## NbSiC2 (P3m1), [0001] axis strained uniaxially by -1.2%
MS2 results
density of states within about 0.4 eV of the Fermi level: 0.205 states/eV per atom

## SnSi5 (C2/m)
LDA results
lattice constant a: 20.42 Å
lattice constant b: 3.933 Å
lattice constant c: 6.499 Å
density: 3.297 g/cm³
mean distance to the nearest neighbour: 2.369 Å
β of the conventional cell: 90.21 °

## TiVO4 (Pmc21)
optB86b-vdW results
calculated band gap: 0.00 eV

## SnGeSb4Se8 (Cm)
PBE results
remark: doubtful: it includes the strain energy of another functional's geometry
energy of formation: -0.20 eV/atom

## Ca4Fe6WO16 (Fmm2)
PBE+U results
net moment: 0.00 μB/atom

## TaMo3S8 (Imm2), +3% biaxial strain in the (010) plane
GFN1-xTB (tight binding) results
remark: doubtful: it relaxed to a cell whose proportions differ from the given one's by over 8%
volume: 18.3 Å³/atom

## Pb2SbNbO6 (Amm2)
MACE-MPA-0 (machine-learned potential) results
volume: 19.8 Å³/atom

## Cu5Cl3Br2 (Immm)
PBEsol results
energy of formation: -0.24 eV/atom